DFT results

r²SCAN+U predicts that Ag2NiTeO6 (R3) has a mass per unit volume of 6.72 g/cc.
r²SCAN's bands fitted to HSE06's (with spin-orbit coupling) gives KGeSb (Pnma) an Eg used (HSE06+SOC) of 1.66 eV.
DD-RSH-CAM with spin-orbit coupling predicts that trigonal MoWSe₃S (#156) has a theoretical DD-RSH-CAM Eg(min. direct) − Eg(fundamental) of 0.00 eV.
HSEsol gives MgSiP2 (Pna21) an enthalpy of formation of -0.49 eV per atom.